Formula & Theory & log10(k$_{f}$/s⁻¹) at 200 °C & log10(k$_{f}$/s⁻¹) at 300 °C & log10(k$_{f}$/s⁻¹) at 400 °C & log10 of the reverse rate constant in s⁻¹ at 300 °C, per site at unit coverages \\
\hline
PO_ads → O_ads + P_ads on the (111) surface of platinum & harmonic transition-state theory on RPBE//rev-vdW-DF2 & -13.2 & -8.7 & -5.5 & 3.8 \\